Calculated properties

Sr2Ir2GaSi [P4mm, No. 99], Cu substitutional on Si (Cu_Si), 1 of 4 replaced | PBEsol | near-Fermi-level density of states (DOS, window half-width ≈ 0.4 eV) 0.436 states/eV per atom